First-principles data

CaRhSiN in P4/nmm, neutral Si vacancy, 32-atom cell by PBEsol → density of states N(E) averaged over approximately EF ± 0.4 eV 0.229 states/eV per atom
Ba2Sr6Ca in C2/m, (100) slab, thickness t = 6.2 Å by HSE06 (remark: doubtful: it includes the strain energy of another functional's geometry) → γ_surf 0.39 J m-2
Y2Sb in I4/mmm, Sb-site Bi, 1 out of 10 by r2SCAN+D3(BJ)-ATM+SOC (remark: doubtful: it includes the strain energy of another functional's geometry) → energy of substitution 0.72 eV
Li7AuN2 in Cmmm by LC-ωPBE → calculated largest spacing between adjacent energy levels near the Fermi level 3.620 eV, calculated HOMO-LUMO gap 3.620 eV
La2IrPd in Fm-3m, Ir-site Ni, 1 out of 8 by r2SCAN+rVV10 → density of states N(E) averaged over approximately EF ± 0.4 eV 0.582 states/eV per atom
In4Bi3SbO8 in R-3m by SevenNet-0 (machine-learned potential) → enthalpy of formation -1.20 eV/atom
YNi4P2 in P42/mnm by r2SCAN → V/N 12.7 Å³ per atom
Ti5Si3 in P63/mcm, Sb substituting for Ti (15-fold site), 1 in 20 by TM (remark: doubtful: it includes the strain energy of another functional's geometry) → energy of substitution 2.39 eV
Y3Ru2Ni in P4/mmm, neutral Ru-site vacancy, 24-atom supercell by HSE06 → density of states N(E) averaged over approximately EF ± 0.4 eV 0.372 states/eV per atom
Al4CS4 in Cmc21 by r2SCAN → enthalpy of formation -0.95 eV/atom
CaCo6Sb4 in P-6m2, Sb-site Ge (9-fold site), 1 out of 12 by PBEsol (remark: doubtful) → total spin moment per cell 2.03 μB, largest single-site spin moment (m_max) 0.185 μB
BaP3 in C2/m, Sn substituting for P (3-fold site), 1 in 24 by DD-r2SCANH (remark: doubtful) → total spin moment per cell 0.500 μB, largest single-site spin moment (m_max) 0.074 μB